DFT results

Calculations on Cu_Al in AlRh [Pm-3m] with optB86b-vdW on r2SCAN geometries (remark: not checked against measurements) yield a solution energy (against bulk Cu and bulk Al) of 1.31 eV.
With RPBE on r2SCAN geometries, we obtain for Ir_B in ZrB2 [P6/mmm] (remark: not checked against measurements; may not be converged with the cell's size) a solution energy (against bulk Ir and bulk B) of 4.36 eV.
With DFT-r2SCAN, we obtain for Re_Ti in Al3Ti [I4/mmm] (remark: not checked against measurements) a solution energy (against bulk Re and bulk Ti) of 0.46 eV.
Calculations on Os_Mo in MoC [P-6m2] (Δμ_i ≤ 0 and vacancy E_f ≥ 0 as the only bounds on the rich limits, no limits from other compounds) with RPBE on r2SCAN geometries (remark: not checked against measurements) yield a solution energy (Mo-rich, Os from bulk Os) of 0.81 eV and a solution energy (C-rich, Os from bulk Os) of 0.44 eV.
With r2SCAN+rVV10 on rescaled r2SCAN geometries, we obtain for P trapped at a vacancy of Al in NbAl3 [I4/mmm] (the lowest of the inequivalent Al sites, P next to 8 Al and 4 Nb, including the vacancy's formation, P taken from PH3 with release of H2, removed Al referred to the pure element) (remark: not checked against measurements) a solution energy (without zero-point energy) of 0.56 eV and a solution energy (with zero-point energy from r2SCAN) of 0.36 eV.
Calculations on Br bound to the N vacancy in TaN [P-62m] (Br adjacent to 5 Ta and 6 N, including the cost of creating the vacancy, HBr as Br source with H2 as by-product, elemental reservoir for the removed N) with RPBE on rescaled r2SCAN geometries (remark: not checked against measurements) yield a solution energy (without zero-point energy) of 9.16 eV and a solution energy (with zero-point energy from r2SCAN) of 9.19 eV.
With optB86b-vdW on r2SCAN geometries, we obtain for Mg_Ir in IrO2 [P42/mnm] (remark: not checked against measurements) a solution energy (against bulk Mg and bulk Ir) of -4.12 eV.
With PBEsol on r2SCAN geometries, we obtain for Zn_Ti in TiSi [Pnma] (Δμ_i ≤ 0 and vacancy E_f ≥ 0 as the only bounds on the rich limits, no limits from other compounds) (remark: not checked against measurements) a solution energy (Ti-rich, Zn from bulk Zn) of 3.22 eV and a solution energy (Si-rich, Zn from bulk Zn) of 1.51 eV.
With PBEsol on r2SCAN geometries, we obtain for In on Hf's site in HfN [Fm-3m] (rich limits set by the pure elements or spontaneous vacancies, ignoring other compounds) (remark: not checked against measurements) a solution energy (Hf-rich, In from bulk In) of 5.00 eV and a solution energy (N-rich, In from bulk In) of 3.10 eV.
With DFT-r2SCAN, we obtain for an Ir atom dissolved interstitially in amorphous MgSiO3 (charge state q = 0, lowest-energy site per supercell, averaged over supercells) (remark: not checked against measurements; a learned potential made the glass; the glass settled further in some cells) a solution energy (against bulk Ir) of 3.92 eV and a solution energy (against a free Ir atom) of -3.18 eV.
Calculations on Be_Al in AlSc [Pm-3m] with optB86b-vdW on r2SCAN geometries (remark: not checked against measurements) yield a solution energy (against bulk Be and bulk Al) of 0.76 eV.
With RPBE on r2SCAN geometries, we obtain for Re_Si in TaSi2 [P6222] (Δμ_i ≤ 0 and vacancy E_f ≥ 0 as the only bounds on the rich limits, no limits from other compounds) (remark: not checked against measurements) a solution energy (Ta-rich, Re from bulk Re) of 1.49 eV and a solution energy (Si-rich, Re from bulk Re) of 2.16 eV.
With rev-vdW-DF2 on r2SCAN+rVV10 geometries, we obtain for one Ne atom in amorphous phase of La2Si2O7 (site of lowest insertion energy in one supercell, nearest atom of the unperturbed glass 2.55 Å from its center, tightest contact Ne–O 2.59 Å) (remark: not checked against measurements; a learned potential made the glass) a solution energy (from the free gas, negative if bound) of 0.19 eV.
Calculations on Nb on Ta's site in Ta5N6 [P63/mcm] (the lowest of the inequivalent sites) with optB86b-vdW on r2SCAN geometries (remark: not checked against measurements) yield a solution energy (against bulk Nb and bulk Ta) of -0.07 eV.
With DD-PBE0 on r2SCAN geometries, we obtain for an La atom dissolved interstitially in amorphous CaMgSi2O6 (+1 charge state, Fermi level at the middle of the gap, averaged over supercells using the most stable site in each) (remark: not checked against measurements; a learned potential made the glass) a solution energy (against a free La atom) of -6.72 eV.
With DFT-r2SCAN, we obtain for Na_Ta in TaC [Fm-3m] (remark: not checked against measurements) a solution energy (against bulk Na and bulk Ta) of 2.80 eV.
With DFT-r2SCAN, we obtain for an Al atom dissolved interstitially in amorphous Al2SiO5 (charge state q = 0, lowest-energy site per supercell, averaged over supercells) (remark: not checked against measurements; a learned potential made the glass; charge or spin leaves the guest in some cells) a solution energy (against bulk Al) of 1.10 eV.
With r2SCAN+rVV10 on r2SCAN geometries, we obtain for an In atom dissolved interstitially in amorphous La2Si2O7 (+1 charge state, Fermi level at the middle of the gap, averaged over supercells using the most stable site in each) (remark: not checked against measurements; a learned potential made the glass) a solution energy (against bulk In) of 0.21 eV and a solution energy (against a free In atom) of -2.43 eV.
With DFT-r2SCAN, we obtain for Sb_i in ZrN [Fm-3m] (remark: not checked against measurements; it pushes an atom of N off its site) a solution energy (against bulk Sb) of 11.90 eV.
Calculations on Os_Si in NiSi2 [Fm-3m] (Δμ_i ≤ 0 and vacancy E_f ≥ 0 as the only bounds on the rich limits, no limits from other compounds) with DFT-r2SCAN (remark: not checked against measurements) yield a solution energy (Ni-rich, Os from bulk Os) of 0.17 eV and a solution energy (Si-rich, Os from bulk Os) of 0.34 eV.
With RPBE on rescaled r2SCAN geometries, we obtain for B bound to the Ti vacancy in Ti5Si3 [P63/mcm] (the lowest of the inequivalent Ti sites, B next to 1 Si and 8 Ti, one Si atom moved from its own site to a site of Ti, including the vacancy's formation, B taken from α-rhombohedral B, removed Ti referred to the pure element) (remark: not checked against measurements; a site further from the vacancy may bind it more) a solution energy (without zero-point energy) of 2.65 eV.
Calculations on an Ir atom dissolved interstitially in amorphous GeO2 (+1 charge state, Fermi level at the middle of the gap, averaged over supercells using the most stable site in each) with r2SCAN+rVV10 on r2SCAN geometries (remark: not checked against measurements; a learned potential made the glass) yield a solution energy (against bulk Ir) of 2.80 eV and a solution energy (against a free Ir atom) of -4.77 eV.
With PBEsol on r2SCAN geometries, we obtain for an extra Rh atom in densified amorphous SiO2 (charge state q = 0, lowest-energy site per supercell, averaged over supercells) (remark: not checked against measurements; the glass is a bond-switching model) a solution energy (against bulk Rh) of 4.24 eV and a solution energy (against a free Rh atom) of -2.44 eV.
Calculations on Be on Ti's site in TiN [Fm-3m] (rich limits set by the pure elements or spontaneous vacancies, ignoring other compounds) with PBEsol on r2SCAN geometries (remark: not checked against measurements) yield a solution energy (Ti-rich, Be from bulk Be) of 1.69 eV and a solution energy (N-rich, Be from bulk Be) of -0.85 eV.
Calculations on Rh on Ta's site in Ta4N5 [I4/m] with RPBE on r2SCAN geometries (remark: not checked against measurements) yield a solution energy (against bulk Rh and bulk Ta) of 4.36 eV.
Calculations on an extra B atom in amorphous W64B20N16 (relaxed from the largest voids, mean over sites) with PBEsol on r2SCAN geometries (remark: not checked against measurements; a learned potential made the glass; the glass settled further at some sites) yield a solution energy (against bulk B) of -0.40 eV.
Calculations on Cd on Mo's site in Mo3Si [Pm-3n] (rich limits set by the pure elements or spontaneous vacancies, ignoring other compounds) with RPBE on r2SCAN geometries (remark: not checked against measurements) yield a solution energy (Mo-rich, Cd from bulk Cd) of 3.37 eV and a solution energy (Si-rich, Cd from bulk Cd) of 2.97 eV.
Calculations on La_Ta in AlTa2C [P63/mmc] with RPBE on r2SCAN geometries (remark: not checked against measurements) yield a solution energy (against bulk La and bulk Ta) of 3.00 eV.
Calculations on an Ag atom dissolved interstitially in amorphous GeSe (+1 charge state, Fermi level at the middle of the gap, averaged over supercells using the most stable site in each) with DD-PBE0 on r2SCAN geometries (remark: not checked against measurements; a learned potential made the glass) yield a solution energy (against a free Ag atom) of -2.34 eV.
Calculations on O trapped at a vacancy of Co in CoSi2 [Fm-3m] (O next to 2 Si, including the vacancy's formation, O taken from H2O with release of H2, removed Co referred to the pure element) with DFT-r2SCAN (remark: not checked against measurements) yield a solution energy (without zero-point energy) of 2.33 eV and a solution energy (with zero-point energy) of 2.10 eV.
With PBEsol on r2SCAN geometries, we obtain for Y_Al in ScAl3 [Pm-3m] (remark: not checked against measurements) a solution energy (against bulk Y and bulk Al) of 1.74 eV.
Calculations on one H2O molecule in amorphous phase of GeO2 (site of lowest insertion energy in one supercell, nearest atom of the unperturbed glass 1.74 Å from its center, tightest contact H–O 1.75 Å) with r2SCAN on r2SCAN+rVV10 geometries (remark: not checked against measurements; a learned potential made the glass) yield a solution energy (from the free gas, negative if bound) of -0.55 eV.